First-principles data

* YbMn2SbBi (P3m1), +1.6% uniaxial strain along [0001], other dimensions held: GGA-PBEsol average nearest-neighbor distance 2.749 Å, shortest Yb nearest-neighbour distance 3.138 Å, longest Yb–X distance (X = first-shell neighbor) 3.172 Å
* orthorhombic Si2GeO6 (No. 21), ε_[100] = +2%, uniaxial: r²SCAN (remark: doubtful) orientationally averaged effective hole mass (harmonic average) 2.748 m_0
* orthorhombic NaKGeAs2 (No. 46): WC enthalpy of formation -0.35 eV/atom
* NbW6 (Fmmm), -3% uniaxial strain along [100]: GGA-PBEsol energy difference ΔE with respect to the unstrained lattice 20.13 meV atom⁻¹, uniaxial stress (+ tensile, − compressive) -13.54 GPa
* Ge3C (P2/m): GGA-PBE average distance from the C site to its 4 nearest neighbors 1.998 Å
* rhombohedral InBPSb (No. 160): rev-vdW-DF2 electronic DOS in a window of about ±0.2 eV centered on the Fermi energy 0.338 states/eV per atom, Fermi velocity averaged over the Fermi surface 8.347 10⁵ m/s
* monoclinic Pt8Ge3Si5 (No. 6): GGA-PBEsol lattice parameter along the a axis 5.664 Å, unit-cell parameter b 3.625 Å, unit-cell parameter c 12.02 Å, theoretical density 12.92 g cm⁻³, average nearest-neighbor distance 2.445 Å, cell angle beta (conventional cell) 90.07 degrees
* rhombohedral Al2Sc3Y2N7 (No. 160): PW91 (remark: doubtful: it includes the strain energy of another functional's geometry) enthalpy of formation -1.83 eV/atom
* hexagonal HgS (No. 186), +1.12% shear deformation between [11-20] and [1-100]: GGA-PBEsol average nearest-neighbor distance 2.548 Å, shortest Hg nearest-neighbour distance 2.548 Å, longest Hg–X distance (X = first-shell neighbor) 2.556 Å
* AuGa2 (Fm-3m): PET-OMat-S (machine-learned potential) polycrystalline longitudinal elastic wave velocity vl 3.365 km/s, polycrystalline shear wave velocity 1.397 km/s, θD^el 173.9 K [measured: Debye temperature 140 K (from 197Au recoil-free fraction, Mössbauer recoil-free fraction)]
* tetragonal HfSrO3 (No. 140): GGA-PBEsol (remark: doubtful) lowest ω_opt(Γ) (< 0 if imaginary) -72.61 cm⁻¹
* orthorhombic Cd2SeSO8 (No. 38), ε_biax = +1.6% in the (001) plane, all other strains zero: GLLB-SC orientationally averaged effective hole mass (harmonic average) 2.231 m_0
* LiAgTaNbO6 (C2): GW (G₀W₀@PBE) calculated direct gap Eg,dir 4.369 eV
* orthorhombic SnSi4C5 (No. 44): GGA-PBEsol enthalpy of formation -0.01 eV/atom
* monoclinic Ge4SSe2Te (No. 6), under uniaxial strain of +1% in the [010] direction, other dimensions fixed: LDA orientationally averaged effective hole mass (harmonic average) 0.665 m_0
* tetragonal Sn2Si3Ge5 (No. 119): GGA-PBEsol mean atomic volume 23.9 A^3/atom